Calculated properties

GGA-PBEsol predicts that Ni6Ga2In [C2/m, no. 12] has a softest optical mode frequency at q = 0 (negative if unstable) of -63.56 cm-1.